rhombohedral ordered CsIn0.5Ga0.5F3(3-1-21) surface (R3) by r2SCAN+rVV10 -> specific surface energy 0.38 J/m^2
rhombohedral AcB3O6 (R-3c) by r2SCAN+rVV10 -> net spin moment 0.00 μ_B/atom
rhombohedral Al7Sb3Te7 (R3) by r2SCAN+rVV10 -> ΔEf -0.37 eV per atom
trigonal rubidium thallium iodide (RbTl2I3) (P-3m1) by DFT-r2SCAN -> volume per atom 40.0 Å^3/atom
AlN (R-3) by DFT-r2SCAN -> ρ_calc 2.87 g/cm^3, energy above the convex hull of competing phases 220 meV atom⁻¹, E_coh 5.60 eV per atom [measured: AlN (P63mc): density = 3.3 g/cm³ (ceramic, AlN > 97%); AlN (hexagonal, P63mc): cohesive energy = 5.8 eV per atom (atomization energy from thermochemical data at 298 K)]
Nb3Ru (Fm-3m), (110) surface by DFT-r2SCAN -> specific surface energy 2.55 J/m^2
LaSc3Se6 (P21/m) by DFT-r2SCAN -> ρ_calc 5.11 g/cm^3, energy above the convex hull of competing phases 36 meV atom⁻¹, E_coh 5.16 eV per atom
Mo2Au2CO2 (R-3m) by DFT-PBEsol -> net spin moment 0.00 μ_B/atom
NaCuU2V2O12 (P21) by r2SCANh -> ΔEf -2.72 eV per atom
tetragonal LiAlGeSiN4 (I-4) by DFT-r2SCAN -> ΔEf -1.03 eV per atom
orthorhombic titanium tungsten boride (TiWB2) (Amm2) by DFT-r2SCAN -> bulk modulus B 295 GPa
monoclinic sodium lead chloride (Na2Pb5Cl12) (C2/m) by r2SCAN+rVV10 -> ΔEf -1.55 eV per atom
monoclinic LiBiO2(OH)2 (C2/c) by r2SCAN+rVV10 -> ρ_calc 5.58 g/cm^3, energy above the convex hull of competing phases 22 meV atom⁻¹, E_coh 3.79 eV per atom
NbMoTe4 (Pmn21) by r2SCAN+D4 -> area-weighted mean surface energy from the Wulff construction 0.39 J/m^2, Wulff area fraction of the main facet family 53 %, flatness of the equilibrium crystal shape 2.9, elongation ratio of the Wulff shape 1.03, sphericity of the Wulff shape 0.77, 5 nm particle formation energy -0.315 eV per atom
monoclinic NiTi(PO4)2 (C2/m) by r2SCAN+U -> maximum magnetic moment on an individual atom 1.72 μB, net magnetization 0.00 T, energy advantage of parallel spin alignment over the best alternative arrangement -1 meV per magnetic atom
triclinic vanadium tungsten sulfide (V2WS4) (P-1), (1 0 1)-oriented surface by DFT-r2SCAN -> adsorption energy of intact H2 (r²SCAN) -0.14 eV
orthorhombic Mo2GeB2(0 0 1) surface (Pmmn), slab: large by the study of adsorption in BEEF-vdW (on RPBE's structures) -> BEEF-vdW ensemble spread in ΔE_ads(CO) 0.05 eV
NaTa7Sn2C6 (P-3m1) by DFT-r2SCAN -> shear modulus of elasticity 92 GPa, Young's modulus 235 GPa
rhombohedral Li14Ir5B10C10 (R-3m) by r2SCAN+D4 -> ρ_calc 6.05 g/cm^3, energy above the convex hull of competing phases 74 meV atom⁻¹, density of states at the Fermi level 0.19 per eV per atom
tetragonal Ni-Pt compound Ni9Pt (P4/mmm) by DFT-r2SCAN -> net spin moment 0.70 μ_B/atom
RhTa7Nb7ReO40 (P1), (001) surface by DFT-r2SCAN -> specific surface energy 0.70 J/m^2
orthorhombic Fe-Ni-Pt compound FeNi3Pt2 (Cmmm) by DFT-r2SCAN -> net spin moment 1.06 μ_B/atom
monoclinic thorium tin sulfide (ThSn2S4) (P2/c), V_S⁰ defect by HSE06+D3 -> vacancy-induced change in total magnetic moment 0.00 μB
Mg3ZnSc8Se16 (R3m) by r2SCAN+rVV10 -> shear modulus of elasticity 24 GPa, Young's modulus 65 GPa
orthorhombic OsAsP (Pmn21) by the study of doping limits (r2SCAN, against HSE06's band edges) -> p-type doping limit relative to the valence band maximum -0.35 eV, CBM energy minus n-type Fermi-level pinning energy -0.98 eV
monoclinic LiSc6HfTa2C6Cl6 (C2/m) by DFT-r2SCAN -> ΔEf -1.56 eV per atom
HgBrCl (Pnma) by r2SCAN+rVV10 -> ρ_calc 6.06 g/cm^3, energy above the convex hull of competing phases 9 meV atom⁻¹, E_coh 1.86 eV per atom [measured: HgBrCl (phase not stated): density = 5.72 g/cm³]
tetragonal copper beryllium tin selenide (Cu2BeSnSe4) (I-4), (2 1 1)-oriented surface by DFT-r2SCAN (remark: may be polar) -> specific surface energy 0.50 J/m^2
orthorhombic cerium copper oxide (Ce4CuO9) (Fmmm) by DFT-r2SCAN -> net spin moment 0.00 μ_B/atom
Ni5Al4Sb2 (P-3m1) by DFT-r2SCAN -> ρ_calc 6.24 g/cm^3, energy above the convex hull of competing phases 41 meV atom⁻¹, E_coh 4.38 eV per atom, density of states at the Fermi level 0.45 per eV per atom
orthorhombic calcium zirconium oxide (Ca2ZrO4) (Pbam) by DFT-r2SCAN -> ΔEf -3.49 eV per atom
hexagonal calcium lanthanum germanide (Ca2La3Ge3) (P63/mcm), (11-20)-oriented surface by DFT-PBEsol -> specific surface energy 0.94 J/m^2